Se₃SnZr (space group P3m1) | r2SCAN+rVV10 | net moment 0.00 μB/atom
CsRbPtP2 (space group Cmcm) | r²SCAN | net moment 0.00 μB/atom
Cs2Se2 (space group Pbam) | r2SCAN+rVV10 | net moment 0.00 μB/atom
CuKSb₂Se₄ (space group Cmcm) | r2SCAN+rVV10 | net moment 0.00 μB/atom
Ga₄Mn₄ScZn₄ (space group I4/mmm) | r²SCAN | net moment 0.00 μB/atom
AsClF₄ (space group Pmmn) | rev-vdW-DF2 | net moment 0.00 μB/atom
F₇Lu₂Rb (space group Fd3̄m) | GGA-PBE | net moment 0.00 μB/atom
NaOH (space group Imm2) | r2SCAN+D3 | net moment 0.00 μB/atom
Cr₂F₃O (space group C2) | r2SCAN+U | net moment 0.00 μB/atom
I₂MnPb₂Te₂ (space group R3̄m) | r2SCAN+rVV10 | net moment 0.00 μB/atom
EuF₃Li (space group P6₃/m) | HSE | net moment 1.40 μB/atom
Ni8PbBi (space group Cm) | r2SCAN+rVV10 (remark: the magnetic order is undecided) | net moment 0.45 μB/atom